DFT results

Compound; Space group; Method; Bulk modulus B [GPa]
VMo2B2; P4/mbm, no. 127; PET-OMAD-S (machine-learned potential); 276
ScNiAl; P-62m, no. 189; PBEsol; 116
Ag2GeS2Te; Imm2, no. 44; PET-OMat-S (machine-learned potential); 45
TaWRu3Co3; P4mm, no. 99; PBEsol; 302
Al3BP3Sb; Pmm2; PBEsol; 86
Cd6S5Se; C222, no. 21; PET-OMat-S+D3(BJ) (machine-learned potential); 57
Nb5Ge; Cmmm, no. 65; HSE06; 185
Y2LuAlO6; R-3, no. 148; PBEsol; 144
CaIrNiSi2; I-4m2, no. 119; PET-OMat-S (machine-learned potential); 119
Ta3TiV2N6; P-6; PBEsol; 295
Y3ScGe4; Cm, no. 8; SevenNet-0 (machine-learned potential); 76
TaNbTi; Imma; PBEsol; 168